Computed values

- Sr2NiTaO6 (I4/m): r2SCAN lattice parameter a 5.450 Å, c-axis lattice parameter 8.076 Å